Q: What does harmonic transition-state theory on optB88-vdW//rev-vdW-DF2 give for dissociation of adsorbed SiIOC(CH₃)(CHC(CH₃)(O)) into adsorbed SiOC(CH₃)(CHC(CH₃)(O)) and an adsorbed I atom on the Si-terminated (111) surface of NiSi₂ (remark: the same calculation in rev-vdW-DF2 missed its lab check on barriers; close to its periodic image, so may depend on the cell's size)?
A: The log10 of the forward rate constant in s⁻¹ (200 °C) is 9.8, the log10 of the forward rate constant in s⁻¹ (300 °C) is 10.3, the log10 of the forward rate constant in s⁻¹ (400 °C) is 10.6 and the log10 of the backward rate constant in s⁻¹ (300 °C, per site at unit coverages) is 9.3.

Task: estimate the harmonic transition-state theory on rev-vdW-DF2 result for the reaction CH2NCHC(CH2)O* + O* → CH2C(O)CHNCH* + OH* on Cu(111) (remark: this method missed its lab check on barriers).
Answer: log10 of the forward rate constant in s⁻¹ (200 °C, per site at unit coverages) 3.4, log10 of the forward rate constant in s⁻¹ (300 °C, per site at unit coverages) 5.1, log10 of the forward rate constant in s⁻¹ (400 °C, per site at unit coverages) 6.3 and log10 of the backward rate constant in s⁻¹ (300 °C, per site at unit coverages) 5.6

Q: What does harmonic transition-state theory on r²SCAN+rVV10//rev-vdW-DF2 give for CCO(ads) → C2(ads) + O(ads) on the Mo(110) surface (remark: the same calculation in rev-vdW-DF2 missed its lab check on barriers)?
A: The log10 of the forward rate constant in s⁻¹ (200 °C) is 7.7, the log10 of the forward rate constant in s⁻¹ (300 °C) is 8.5, the log10 of the forward rate constant in s⁻¹ (400 °C) is 9.2 and the log10 of the backward rate constant in s⁻¹ (300 °C, per site at unit coverages) is -11.7.

Task: estimate the harmonic transition-state theory on r²SCAN+rVV10//rev-vdW-DF2 result for c-[C(C(CH₃)₂)CHCHC(CH₃)(O)CHCH]* + O* → c-[C(C(CH₂)(CH₃))CHCHC(CH₃)(O)CHCH]* + OH* on Ru(10-11) (remark: the same calculation in rev-vdW-DF2 missed its lab check on barriers).
Answer: log10 of the forward rate constant in s⁻¹ (200 °C, per site at unit coverages) -0.7, log10 of the forward rate constant in s⁻¹ (300 °C, per site at unit coverages) 1.8, log10 of the forward rate constant in s⁻¹ (400 °C, per site at unit coverages) 3.5 and log10 of the backward rate constant in s⁻¹ (300 °C, per site at unit coverages) 1.7

Task: estimate the harmonic transition-state theory on rev-vdW-DF2 result for the reaction CNC(CH3)NC* → CNC(CH2)NC* + H* on Rh(111) (remark: this method missed its lab check on barriers).
Answer: log10 of the forward rate constant in s⁻¹ (200 °C) -2.7, log10 of the forward rate constant in s⁻¹ (300 °C) -0.1, log10 of the forward rate constant in s⁻¹ (400 °C) 1.7 and log10 of the backward rate constant in s⁻¹ (300 °C, per site at unit coverages) 5.7

Task: estimate the harmonic transition-state theory on optB88-vdW//rev-vdW-DF2 result for the reaction Si3H8* → SiH3SiH2SiH2* + H* on Si-terminated C49-TiSi2(021) (axes a < c < b) (remark: the same calculation in rev-vdW-DF2 missed its lab check on barriers; an adsorbate has partly split; the barrier may be too low, as DFT didn't follow the whole path).
Answer: log10 of the forward rate constant in s⁻¹ (200 °C) 11.3, log10 of the forward rate constant in s⁻¹ (300 °C) 11.6 and log10 of the forward rate constant in s⁻¹ (400 °C) 11.8

Q: What does harmonic transition-state theory on r²SCAN+rVV10//rev-vdW-DF2 give for W(CH)* → W* + CH* on the W(110) surface (remark: the same calculation in rev-vdW-DF2 missed its lab check on barriers)?
A: The log10 of the forward rate constant in s⁻¹ (200 °C) is 11.5, the log10 of the forward rate constant in s⁻¹ (300 °C) is 11.7, the log10 of the forward rate constant in s⁻¹ (400 °C) is 11.8 and the log10 of the backward rate constant in s⁻¹ (300 °C, per site at unit coverages) is 7.8.

Task: estimate the harmonic transition-state theory on r²SCAN+rVV10//rev-vdW-DF2 result for the reaction Ir(acac)(CO)2* → Ir(acac)(CO)* + CO* on Ir(111) precovered with 6.2 CH3 per nm² (1.61 nm² cell, acac: acetylacetonate) (remark: the same calculation in rev-vdW-DF2 missed its lab check on clean surfaces' barriers; may be too fast, as any rise to the separated fragments isn't counted).
Answer: log10 of the forward rate constant in s⁻¹ (200 °C) 8.5, log10 of the forward rate constant in s⁻¹ (300 °C) 9.3, log10 of the forward rate constant in s⁻¹ (400 °C) 9.9 and log10 of the reaction probability per collision from the gas (300 °C, if the layer doesn't block it) 0.0

Task: estimate the harmonic transition-state theory on r²SCAN+rVV10//rev-vdW-DF2 result for the reaction CH3N* → CH3* + N* on Al/Co-terminated CoAl(110) (remark: the same calculation in rev-vdW-DF2 missed its lab check on barriers; the energy of spin polarization is rev-vdW-DF2's; the slab's lower magnetic state isn't used).
Answer: log10 of the forward rate constant in s⁻¹ (200 °C) -3.7, log10 of the forward rate constant in s⁻¹ (300 °C) -0.7, log10 of the forward rate constant in s⁻¹ (400 °C) 1.4 and log10 of the backward rate constant in s⁻¹ (300 °C, per site at unit coverages) -4.2

Task: estimate the harmonic transition-state theory on r²SCAN+rVV10//rev-vdW-DF2 result for the reaction Ti(NH3)Cp2* → Ti(NH3)(Cp)* + (Cp)* on N/Ti-terminated TiN(100) (remark: the same calculation in rev-vdW-DF2 missed its lab check on barriers; DFT didn't follow the whole path).
Answer: log10 of the forward rate constant in s⁻¹ (200 °C) 8.5, log10 of the forward rate constant in s⁻¹ (300 °C) 9.3, log10 of the forward rate constant in s⁻¹ (400 °C) 9.9 and log10 of the backward rate constant in s⁻¹ (300 °C, per site at unit coverages) 8.1

Q: What does harmonic transition-state theory on optB88-vdW//rev-vdW-DF2 give for loss of one H atom from adsorbed C₂H₂ to the surface, forming CHC* and H*, on Si-terminated Mo₃Si(110) (remark: the same calculation in rev-vdW-DF2 missed its lab check on barriers)?
A: The log10 of the forward rate constant in s⁻¹ (200 °C) is 5.1, the log10 of the forward rate constant in s⁻¹ (300 °C) is 6.5, the log10 of the forward rate constant in s⁻¹ (400 °C) is 7.5, the log10 of the backward rate constant in s⁻¹ (300 °C, per site at unit coverages) is 11.2 and the log10 of the reaction probability per collision from the gas (300 °C) is 0.0.

Task: estimate the harmonic transition-state theory on r²SCAN+rVV10//rev-vdW-DF2 result for the reaction Al(C2H5)(dmap)* → Al(dmap)* + C2H5* on Al-terminated θ-CuAl2(001) (dmap: 1-dimethylamino-2-propoxide) (remark: the same calculation in rev-vdW-DF2 missed its lab check on barriers).
Answer: log10 of the forward rate constant in s⁻¹ (200 °C) 7.2, log10 of the forward rate constant in s⁻¹ (300 °C) 8.0, log10 of the forward rate constant in s⁻¹ (400 °C) 8.7 and log10 of the backward rate constant in s⁻¹ (300 °C, per site at unit coverages) 9.5

Q: What does harmonic transition-state theory on optB88-vdW//rev-vdW-DF2 give for the reaction SiClOH* → SiOH* + Cl* on Mo/Si-terminated tetragonal MoSi2(110) (remark: the same calculation in rev-vdW-DF2 missed its lab check on barriers)?
A: The log10 of the forward rate constant in s⁻¹ (200 °C) is 12.0, the log10 of the forward rate constant in s⁻¹ (300 °C) is 12.1, the log10 of the forward rate constant in s⁻¹ (400 °C) is 12.1 and the log10 of the backward rate constant in s⁻¹ (300 °C, per site at unit coverages) is 10.0.

Q: What does harmonic transition-state theory on optB88-vdW//rev-vdW-DF2 give for the cyclo[C(CCH₃)CHCHCHCH](a) → cyclo[C(CCH₃)CCHCHCH](a) + H(a) step on a CoSi₂(111) slab with Si termination (remark: the same calculation in rev-vdW-DF2 missed its lab check on barriers)?
A: The log10 of the forward rate constant in s⁻¹ (200 °C) is 9.2, the log10 of the forward rate constant in s⁻¹ (300 °C) is 10.0, the log10 of the forward rate constant in s⁻¹ (400 °C) is 10.5 and the log10 of the backward rate constant in s⁻¹ (300 °C, per site at unit coverages) is 8.8.

Task: estimate the harmonic transition-state theory on rev-vdW-DF2 result for Al(CH₃CH(CH₂)CH₃)Cl* → Al(CH₃CH(CH₂)CH₃)* + Cl* on the Al/Ni-terminated NiAl(110) surface (remark: this method missed its lab check on barriers; no saddle was found on the path).
Answer: log10 of the forward rate constant in s⁻¹ (200 °C) 8.3, log10 of the forward rate constant in s⁻¹ (300 °C) 9.2, log10 of the forward rate constant in s⁻¹ (400 °C) 9.9 and log10 of the backward rate constant in s⁻¹ (300 °C, per site at unit coverages) 13.1

Task: estimate the harmonic transition-state theory on optB88-vdW//rev-vdW-DF2 result for the fragmentation of adsorbed Nb(CH₃O)₃ into Nb(CH₃O)₂ and CH₃O adspecies on Si-terminated NbSi₂(10-12) (remark: the same calculation in rev-vdW-DF2 missed its lab check on barriers; the surface itself rearranges).
Answer: log10 of the forward rate constant in s⁻¹ (200 °C) 10.8, log10 of the forward rate constant in s⁻¹ (300 °C) 11.2, log10 of the forward rate constant in s⁻¹ (400 °C) 11.4 and log10 of the backward rate constant in s⁻¹ (300 °C, per site at unit coverages) 6.9